Computed values

Within GGA-PBEsol, InAlO3 in R3m (-1.5% biaxial strain in the (0001) plane, other dimensions held) is found to have a total energy per atom referenced to zero strain of 7.950 meV/atom and an average in-plane stress (tensile positive) of -7.468 GPa.
Within GFN1-xTB (tight binding), AlAs (+1.5% (110) biaxial strain, out-of-plane dimension fixed) is found to have a total energy per atom referenced to zero strain of 4.521 meV/atom and an average in-plane stress (tensile positive) of 2.151 GPa.
macedonite (TiPbO$_3$) (-3% (001) biaxial strain, out-of-plane dimension fixed) was studied in PET-OMat-S (machine-learned potential) (remark: doubtful: it relaxed to a cell whose proportions differ from the given one's by over 8%), where its total energy per atom referenced to zero strain equals 22.19 meV/atom and its average in-plane stress (tensile positive) equals -9.174 GPa.
3C-SiC (+4.5% axial strain in the [111] direction) was studied in r2SCAN meta-GGA, where its total energy per atom referenced to zero strain equals 34.19 meV/atom and its σ (uniaxial, tension positive) equals 22.71 GPa.
Within MACE-MPA-0 (machine-learned potential), AlBP$_2$ in R3m (biaxially strained by -0.5% in the (11-20) plane) is found to have a total energy per atom referenced to zero strain of 0.429 meV/atom and an average in-plane stress (tensile positive) of -0.845 GPa.
Within r2SCAN+D3(BJ), GaAs (-3% (001) biaxial strain, out-of-plane dimension fixed) is found to have a total energy per atom referenced to zero strain of 24.27 meV/atom and an average in-plane stress (tensile positive) of -6.117 GPa.
YNiSb in F-43m (+3.6% biaxial strain in the (001) plane) was studied in GGA-PBEsol, where its total energy per atom referenced to zero strain equals 34.68 meV/atom and its average in-plane stress (tensile positive) equals 7.073 GPa.
Within GGA-PBE, rutile GeO$_2$ (biaxially strained by -2.4% in the (001) plane) is found to have a total energy per atom referenced to zero strain of 11.18 meV/atom and an average in-plane stress (tensile positive) of -7.786 GPa.